Calculated properties

[harmonic transition-state theory on optB88-vdW//rev-vdW-DF2] dissociation of adsorbed CH3CH2CH2C to adsorbed CH3CH2CHC and H on Sc/Si-terminated ScSi(010) (unit cell with c < a < b) (remark: the same calculation in rev-vdW-DF2 missed its lab check on barriers; the program warned about an electronic state): log10(k1/s⁻¹), forward step, T = 200 °C = 7.1, log10(k1/s⁻¹), forward step, T = 300 °C = 8.1, log10(k1/s⁻¹), forward step, T = 400 °C = 8.9, common logarithm of the rate constant of the back reaction in s⁻¹ per site, at 300 °C and unit coverages = 5.6
[HSE06 on r2SCAN geometries] amorphous Ga2O3, Ga atom (with a share of the trapped electrons; neighbours O at 1.89, 1.95 and 1.96 Å; nearest metal Ga at 2.42 Å; 3.6 Å from the defect) at interstitial H (charge -1; as a hydroxyl; nearest metals Ga at 2.6 Å, Ga at 2.6 Å, Ga at 2.8 Å, Ga at 2.9 Å and Ga at 3.1 Å) (remark: such values missed their lab check; a learned potential made the glass; metals trap two of the electrons, and in HSE06 such forms are almost never as stable as charge +1; includes a lasting rearrangement of the glass): nuclear quadrupole coupling constant C_Q of ⁷¹Ga = -27.4 MHz, ηQ = 0.36
[r2SCAN meta-GGA] Si in Fd-3m, ordered alloy with Ti on 1 of 16 Si sites, neutral Si15Ti cell of symmetry F-43m, in tension along [111], other stresses relaxed (remark: not checked against measurements; earlier instabilities weren't tested): ideal tensile strength (first maximum of the true stress) = 18.1 GPa, engineering strain at the peak of the tensile stress–strain curve = 18.4 %, Δσ_ideal/σ_ideal(pure host) = -15.3 %
[PBEsol ΔSCF on r2SCAN+rVV10 geometries] p(2×2)-O/Ir(111) (0.25 ML, fcc hollow), surface O atom (bonded to Ir, and to C of the adsorbate; 0.9 Å above the adsorbate-free surface's top heavy atom) beside reacted hexafluorobutadiene (split into F (on Ir) and C4F5 (on Ir and O)), coverage = 0.98/nm2 (remark: its lab check passed, but had no case like this; other products may be lower): O 1s core-level binding energy relative to EF (calibrated against one experimental peak) = 531.87 eV